First-principles data

When hexagonal 2H-MoS₂ (P63/mmc) with S sites 1.56% occupied by Cl (5.8×10²⁰ dopants/cm³) (bulk layered crystal, periodic array of neutral dopants, at the undoped r2SCAN+rVV10 lattice, site symmetry m) is calculated with r2SCAN+rVV10 (remark: not checked against measurements; another form is close in energy, and other methods may prefer it), the ⟨dNN⟩ around Cl is 2.567 Å, the shortest Cl nearest-neighbor distance is 2.486 Å, the longest first-neighbour distance around the chlorine atom is 2.730 Å, the Cl off-center displacement is 0.23 Å, the magnetic moment per dopant atom is 1 μ_B and the average nearest-neighbor distance of the replaced atom in the undoped crystal is 2.405 Å.